Calculated properties

the gas-phase reaction SiH2I2 + HF → SiHFI2 + H2 was studied in CCSD(T)//PBE0-D3(BJ) (remark: not checked against measurements; the barrier from the reactants' complex may be much higher), where its activation enthalpy at 298 K (one step, from separated reactants) equals 140.6 kJ/mol.
An O atom (bonded to H and C, and to Zn of the surface; accepting an H bond from O, donating an H bond to O) of intact adsorbed EtOH on hydroxylated w-ZnO(0001) with a bridging OH coverage of 5.6 nm⁻² (areal coverage of 0.92 per square nanometer) was studied in r²SCAN on r²SCAN+rVV10 geometries (remark: the slab has an unscreened polarization field; at best metastable, as a reacted form is lower; a bond of the surface opens), where its Bader charge of O (ground state) equals -1.24 e, its Bader charge of O (with the core hole, counting its charge) equals -0.74 e and its adsorbate's gain of Bader electrons with the core hole (which overstates the charge transfer) equals 0.24.
Within r²SCAN+rVV10, the band of the Si-O stretch of OH bonded to Si (mixed with the motion of the slab's own bonds; bend of OH bonded to Si; 2 modes per cell) at the reacting site after the step O-H* + SiH2I2 → O-SiH2I* + HI on low-cristobalite SiO$_2$(101) (single-silanol coverage: 4.9 nm⁻²) (cell covering 1.6 square nanometres) (remark: not checked against measurements; the product may have lower forms) is found to have an infrared intensity (per cell, field normal to the surface) of 64 km/mol.
Within r2SCAN meta-GGA, interstitial hydrogen complexed with the oxygen self-interstitial in polar orthorhombic hafnium(IV) oxide in No. 29 (charge +1, at a 3-fold site of O, C1 symmetry, local vibrational mode: the 3rd highest of 4, a bend or wag of H across its bond to O) (remark: the structure may be metastable in r2SCAN) is found to have a share of the mode's kinetic energy (on the defect's H) of 0.90 and a share of the mode's kinetic energy (on an O 0.97 Å from the defect's H) of 0.06.
gaseous GaMe2(NMe2) (name: (dimethylamido)dimethylgallium) was studied in ωB97M-V//ωB97X-D3(BJ) (remark: not checked against measurements), where its adiabatic ionization energy equals 7.42 eV.
the gas-phase dissociative ionization e⁻ + V(OMe) → V + OCH3⁺ (rearranged) + 2 e⁻ was studied in r²SCAN-D4//ωB97X-D3(BJ) (remark: not checked against measurements; a ground state's spin is unsure), where its thermochemical threshold energy at 0 K equals 11.80 eV.
Within PBEsol on rescaled r²SCAN geometries, F bound to the Si vacancy in hexagonal dipalladium silicide in No. 189 (lowest-energy Si site) (remark: not checked against measurements) is found to have a log10 of the vacancies per host atom needed to trap half of the F (100 °C) of -12.5, a log10 of the vacancies per host atom needed to trap half of the F (400 °C) of -7.2 and a log10 of the vacancies per host atom needed to trap half of the F (800 °C) of -4.8.
polar o-ZrO$_2$ with 12.5% of the cations replaced by Bi and 3.12% of the O sites left vacant as compensation (σ = 0, single SQS configuration, Zr$_{28}$Bi$_4$O$_{62}$) was studied in DFT (PBEsol) (remark: not checked against measurements), where its lattice constant a equals 5.332 Å, its lattice constant b equals 5.104 Å and its lattice constant c equals 5.127 Å.
An O atom (bonded to 2 In and 1 Ga; to 2 In, 1 Ga and 1 Zn without the defect; 2.41 Å from the defect) at interstitial H (charge -1; as H on metal; nearest metals In at 1.8 Å, Zn at 1.9 Å, In at 2.3 Å, Ga at 2.5 Å and Zn at 3.4 Å) in amorphous mixed oxide of indium, gallium and zinc in the atomic proportions 5:1:3 was studied in r2SCAN meta-GGA (remark: such values missed their lab check; a learned potential made the glass; usually not the lowest form at this charge), where its quadrupole coupling C_Q of ¹⁷O equals 4.49 MHz and its field-gradient asymmetry η equals 0.36.
monolayer H-MoSTe (S-Mo-Te from bottom to top) on monolayer MoSe$_2$ with AbA BaB stacking (atomic planes listed from the bottom, A/B/C for anions, layers strained to share one in-plane unit cell) was studied in HSE06-D3(BJ) on r²SCAN+rVV10 geometries (remark: not checked against measurements), where its electrostatic potential step (vacuum above minus below) equals 1541.6 mV.
Within r²SCAN with HSE06 band edges, lithium at the silicon position in sinoite (disilicon dinitride oxide) (remark: a charge may not be stable; the host's gap may be too narrow; the carriers probably lie mostly on the host's atoms) is found to have a transition level above valence band (0/-1) of 1.71 eV and a transition level below conduction band (0/-1) of 4.90 eV.
Within DD-RSH-CAM, calcium at the zirconium position in tetragonal zirconium(IV) oxide is found to have a distance from the Ca atom to its nearest neighbour, O (charge 0) of 2.23 Å, a displacement of the Ca atom from the lattice site (charge 0) of 0.04 Å, a distance from the Ca atom to its nearest neighbour, O (charge -2) of 2.28 Å and a displacement of the Ca atom from the lattice site (charge -2) of 0.00 Å.
S bound to the N vacancy in cubic titanium(III) nitride in No. 225 (S adjacent to 6 Ti) was studied in RPBE on rescaled r²SCAN geometries (remark: not checked against measurements; the small cell strains the interstitial, raising its energy), where its binding energy of interstitial S to the vacancy (positive if they attract, without zero-point energy) equals 6.30 eV and its binding energy of interstitial S to the vacancy (positive if they attract, with zero-point energy from r2SCAN) equals 6.30 eV.
Carbon diffusing interstitially in elemental rhodium (path: the lowest for long-range travel) was studied in DFT (PBEsol), where its migration barrier equals 1.83 eV.
the gas-phase oxidative addition Ru(chd)(CO)2 + SiH4 → RuH(SiH3)(chd)(CO)2 (chd: 1,3-cyclohexadiene) was studied in r²SCAN-D4//ωB97X-D3(BJ) (remark: the same calculation in ωB97M-V missed its lab check on transition metals' reaction enthalpies; the bond is only partly broken in the product), where its reaction enthalpy at 298 K equals -104.1 kJ/mol.
oxygen vacancy (V_O) close to the interface between amorphous Al$_2$O$_3$ and amorphous In$_3$GaZn$_2$O$_8$ (1.1 Å from interface 1 in a-In$_3$GaZn$_2$O$_8$, coordinated by 1 Ga, 1 In and 1 Zn) was studied in HSE06 hybrid DFT (remark: one site in one model; one charge is only metastable; the glass itself may hold the carrier; includes a wider rearrangement of the stack; not converged with the cell's size; this method missed its lab check), where its transition level above valence band of amorphous In3GaZn2O8 (+1/0) equals 2.84 eV, its transition level below conduction band of amorphous In3GaZn2O8 (+1/0) equals -0.58 eV, its transition level above valence band of amorphous Al2O3 (+1/0) equals 2.68 eV and its transition level below conduction band of amorphous Al2O3 (+1/0) equals 2.76 eV.
H interstitial in a monoclinic ZrO$_2$(010) stack sandwiched between TiN(001) electrodes, with 5.5 more O atoms per nm² (separation of 2.0 Å from the electrode's top atomic plane facing interface 1, areal concentration 9.2×10¹³ cm⁻²) was studied in HSE06 hybrid DFT (remark: one site in one model; only its sign was checked against measurements), where its shift of the electron barrier (positive if the effective work function rises) equals -0.11 eV.
Within PBEsol on rescaled r²SCAN geometries, carbon diffusing interstitially in orthorhombic dinickel silicide in No. 62 (remark: not checked against measurements) is found to have a migration barrier for diffusion in three dimensions (without zero-point energy) of 1.38 eV and a migration barrier for diffusion in three dimensions (with zero-point energy from r2SCAN) of 1.35 eV.
A free-standing 0.7 nm thick (110) film of TiAl in P4/mmm (indices of the four-atom cell, 5 atomic layers, both faces Al-terminated) was studied in PBEsol on rescaled r²SCAN geometries (remark: functionals differ widely on its moments), where its density of states at the Fermi level equals 1.14 states/(eV atom).
gaseous Hf(OiPr)3 (name: triisopropoxohafnium) was studied in ωB97M-V//ωB97X-D3(BJ) (remark: not checked against measurements), where its vertical ionization energy equals 6.01 eV, its adiabatic ionization energy equals 5.66 eV, its vertical electron affinity equals 0.27 eV, its adiabatic electron affinity equals 0.34 eV and its anion vertical detachment energy equals 0.40 eV.
Within HSE06 hybrid DFT, a regular C-C bond with added 2 F near the interface of SiO2 on the polar faces of 4H-SiC (model 4) (at a depth of 1.1 Å in 4H-SiC, measured from interface 1 between its Si face (0001) and SiO$_2$) (remark: one site in one model; the defect moves or rebonds away from this site) is found to have a net spin moment (charge state 0) of 0.00 μB.
Within r²SCAN+rVV10, I2-adsorbed hydroxylated α-Al$_2$O$_3$ (0001) surface, 15.3 bridging OH groups/nm² (coverage 0.73 × 10¹⁴ cm⁻², molecular state) is found to have a shortest bond from adsorbate I to surface O of 2.52 Å, a shortest hydrogen bond (O-H···I, from the surface's H to the acceptor) of 2.83 Å and a largest change in I-I bond length on adsorption of 0.082 Å.
gaseous Si(NEt2)(OMe)2 (name: (diethylamido)dimethoxosilicon) was studied in binary-encounter-Bethe (BEB) theory on Hartree-Fock orbitals with an ωB97M-V threshold (remark: not checked against measurements), where its electron-impact ionization rate coefficient (Maxwellian electrons, kT = 2 eV) equals 7.1e-16 m³/s, its electron-impact ionization rate coefficient (Maxwellian electrons, kT = 3 eV) equals 4.5e-15 m³/s, its electron-impact ionization rate coefficient (Maxwellian electrons, kT = 5 eV) equals 2.8e-14 m³/s and its electron-impact ionization rate coefficient (Maxwellian electrons, kT = 10 eV) equals 1.5e-13 m³/s.
an isolated pair of neutral Re and Pt atoms (lowest electronic state found, relative to the separate atoms) was studied in scalar-relativistic CCSD(T) (remark: not checked against measurements), where its interaction energy (0.45 Å apart) equals 7687.5 eV, its interaction energy (0.5 Å apart) equals 5386.4 eV and its interaction energy (1 Å apart) equals 306.3 eV.
Within DFT-LDA, Y/Nb-substituted BaTiO$_3$ in the perovskite structure (1 Ti-site Y and 1 Ti-site Nb per 8 f.u.) (T = 0 K, single domain, strain fixed at the zero-stress geometry, most favorable configuration found, SG Cm, pseudocubic a ≤ b ≤ c) (remark: the same calculation in r2SCAN+rVV10 missed its lab check; seems to include a switch that may be irreversible; the cell is polar, so this may be a frozen ferroelectric's response) is found to have a permittivity between fields of ±1 MV/cm (along b) of 165, a polarization induced by 1 MV/cm (along b, in the stiffer sense) of 4.51 μC/cm², an energy density stored at 1 MV/cm (along b, in the stiffer sense) of 2.07 J/cm³, a polarization induced by 1 MV/cm (along b, in the softer sense) of 24.53 μC/cm² and an energy density stored at 1 MV/cm (along b, in the softer sense) of 6.06 J/cm³.
Within r²SCAN+rVV10, the reaction Si-H + H2 → Si-H + H2 of one molecule with one Si-H bond in hydrogenated amorphous silicon carbonitride (SiCN:H) with 39% H (modelled as Si36N22C28H54) (at one 1.5 Å bond picked as typical, with the attacked Si bonded to 1 H, 1 N and 2 C, and the leaving H to 1 Si, in the product) (remark: the glass is a bond-switching model) is found to have a distance from the attacked Si to the molecule's attacking H of 1.50 Å.
Within ωB97M-V/C-PCM//B3LYP-D4, the aqueous cleavage of the Ga-O bond of Ga(OH)2(H2O)-OSn(OH)3 (a cluster model of an oxide of In, Ga, Zn or Sn, such as IGZO or ITO) by H2O2 (keeping its O-O bond) (pathway with the entering group first bound to the metal, at 1 M etchant with 3 more explicit waters) (remark: this method missed its lab check; the metal has fewer neighbors than in many solids, so may react far more easily than its film; the metal may hold too few waters; ωB97M-V's barriers on metals are below measured ones; forms with a further bridge, which can be much lower, were left out) is found to have a Gibbs energy barrier at 25 °C (largest rise from the reactants or any minimum reached first) of 66.8 kJ/mol and a log10 of the Eyring rate per bond in s⁻¹ (25 °C, 1 mol/L of etchant) of 1.1.
MoCl5 adsorbed on a full inhibitor layer of bis(dimethylamino)dimethylsilane (bound by SiMe2(NMe2)2 → SiC6H17N2* + ½ H2; 1.9 per nm²) on clean Ru(0001) surface (cell footprint 1.57 nm²) was studied in r²SCAN+rVV10 (remark: the adsorbed precursor is ionized, so this holds only at about one per cell), where its shortest distance from the molecule's Cl to an inhibitor's H equals 2.51 Å, its height of the precursor's Mo above the undisturbed layer's top heavy atom equals 1.0 Å and its net Bader charge of the adsorbed molecule equals -0.89 e.
An unsupported 1.81-nm-thick nanosheet with (111) faces, made of cubic ruthenium monoaluminide in No. 221 (thickness 21 atomic layers, two Al-terminated surfaces, T = 300 K, I ∥ [1$\bar{2}$1]) was studied in PBEsol on rescaled r²SCAN geometries (remark: not checked against measurements), where its ballistic conductance per width (Fermi level shifted by -0.2 eV) equals 20.7 G₀/nm, its ballistic conductance per width (Fermi level shifted by -0.1 eV) equals 20.9 G₀/nm, its ballistic conductance per width (Fermi level shifted by +0.1 eV) equals 17.9 G₀/nm and its ballistic conductance per width (Fermi level shifted by +0.2 eV) equals 16.2 G₀/nm.
Within CCSD(T)//ωB97X-D3(BJ), gaseous GaCl3(CO) (name: carbonyltrichlorogallium) (remark: not checked against measurements) is found to have a vertical ionization energy of 11.64 eV, an adiabatic ionization energy of 10.90 eV, a vertical electron affinity of 0.01 eV, an adiabatic electron affinity of 1.76 eV and an anion vertical detachment energy of 2.92 eV.
the gas-phase dissociative ionization e⁻ + AsCl2(NHtBu) → AsCl2⁺ + NHtBu + 2 e⁻ was studied in r²SCAN-D4//ωB97X-D3(BJ) (remark: not checked against measurements), where its thermochemical threshold energy at 0 K equals 11.28 eV.
Within a collision-limit estimate on ωB97M(2)//PBE0-D3(BJ), the gas-phase reaction [Be(NEt2)2]2 → 2 Be(NEt2)2 (remark: not checked against measurements) is found to have a log10 of an upper bound on the high-pressure rate constant in s⁻¹ (200 °C) of 0.0, a log10 of an upper bound on the high-pressure rate constant in s⁻¹ (300 °C) of 3.9 and a log10 of an upper bound on the high-pressure rate constant in s⁻¹ (400 °C) of 6.6.